DFT results

Interstitial Mo in ferroelectric LiNbO3 (space group R3c) was studied in r2SCAN (remark: the spin is unsure; a lower state may be missing; the guest may have taken a host atom's site), where its local magnetic moment on the Mo atom in charge state +2, within its PAW sphere equals 1.62 μ_B.